a single Hf adatom at an A step (with a square microfacet) of Ag(111) was studied in PBEsol (remark: the adatom is metastable, as it's lower once it enters or rearranges the surface), where its energy change on moving from the terrace to the foot of the step equals -1.090 eV.
Within RPBE, a single Ag adatom at a B step (with a triangular microfacet) of Rh(111) is found to have an energy change on moving from the terrace to the foot of the step of -0.371 eV.